Task: estimate the HSE06@PBE result for a neutral missing Sn atom in Cs2SnCl6 (Fm-3m) (36-atom cell) (remark: doubtful).
Answer: theoretical widest gap in the density of states around E_F 2.258 eV
Measurements on undoped Cs2SnCl6 (vacancy-ordered double perovskite, Fm-3m) find a band gap of 3.9 eV.